Simulation summary

Calculations on Ca2Pd3Ga [R-3m] (slab: large) with RPBE (remark: +0.11 eV and +0.12 eV on other faces) yield an adsorption energy of O less that of OH by RPBE of 0.54 eV.